Computed values

## rock salt rubidium bromide in #225, S substitutional on Br (S(Br)), 6.25% S
r2SCAN results
total spin magnetic moment of the cell: 0.997 μ_B
maximum spin magnetic moment on a single atom: 0.522 μ_B

## InGaO₃ in #148, (0001) surface, 9.3 Å film
PBE+D3 results
remark: doubtful: it includes the strain energy of another functional's geometry
surface energy: 1.43 J m⁻²

## Mg2Zn3O5 in Imm2, N substituting for O (site 3 of 3), 20% N
PBEsol+D3 results
remark: doubtful: the moment doesn't fit the electron count, so bands are partly filled on this k-mesh
total spin magnetic moment of the cell: 0.714 μ_B
maximum spin magnetic moment on a single atom: 0.525 μ_B

## WMoSi₄ in #123, (110) surface, 9.1 Å film
PBEsol results
electronic DOS in a window of about ±0.2 eV centered on the Fermi energy: 0.477 states/eV per atom

## α-Sr₂VO₄, (001) surface, 12.6 Å film
HSE06 results
maximum spin magnetic moment on a single atom: 0.774 μ_B

## Mg₃SSe₂ in #119, (100) surface, 6.2 Å film
HSE06@PBE results
EA: 2.96 eV

## AgAl in #187, neutral Ag-on-Al antisite defect (Ag(Al)), 36-atom cell
PBE results
remark: doubtful
electronic DOS in a window of about ±0.4 eV centered on the Fermi energy: 0.244 states/eV per atom

## NbW2MoSe8 in Pmm2, neutral Mo-on-W antisite (site 1 of 2), 24-atom cell, from the pure elements
PBE+D3(BJ) results
defect formation energy: -0.36 eV